Compound & Space group & System & Theory & Result \\
\hline
rhenium & P6$_{3}$/mmc, No. 194 & substitutional Y atom (Y$_{Re}$) & r²SCAN & q$_{Bader}$(Y) 1.41 e; μ(Y) 0 μB; Ω$_{rel}$ 9.7 Å³; shortest yttrium-rhenium distance 2.86 Å \\
purple plague & Fm$\bar{3}$m, No. 225 & Y diffusion via vacancies, on Al's site, paired with a vacancy of Al & r²SCAN & QTAIM (Bader) net atomic charge of Y at the saddle point 1.74 e; μ(Y) at the transition state 0 μB; transition-state relaxation volume 14.4 Å³; d$_{min}$(Y-Au) at the TS 2.73 Å; d$_{min}$(Y-Al) at the TS 3.15 Å \\